Calculated properties

Compound	Symmetry	Theory	E_mix (ref. ScBr₃ and ScCl₃, both R-3) [meV/atom]
ScBrCl₂	P1	SCAN+rVV10	3.320